[PBEsol on HSE06 geometries] cubic diamond (carbon), (Si_C + Vac_C) complex, charge -1, spin 1/2, about C2h symmetry, nucleus: C with 4 C at 1.54 to 1.56 Å, 1.54 Å from the atom with the most spin, mean of 4 alike: isotropic ¹³C hyperfine coupling a = -4.23 MHz, axial ¹³C hyperfine coupling b (A∥ = a + 2b) = 0.59 MHz, net spin on the atom (in its Voronoi cell) = 0.001 electrons
[PBEsol on HSE06 geometries] 4H-silicon carbide, silicon-on-carbon antisite adjacent to a substitutional vanadium impurity at the silicon site, 4H polytype, charge +2, spin 1/2, on the hexagonal site of C and the hexagonal site of Si, about Cs symmetry, nucleus: C with 4 Si at 1.84 to 1.89 Å, 3.68 Å from the atom with the most spin, mean of 2 alike: isotropic ¹³C hyperfine coupling a = 6.29 MHz, axial ¹³C hyperfine coupling b (A∥ = a + 2b) = 0.82 MHz, net spin on the atom (in its Voronoi cell) = 0.005 electrons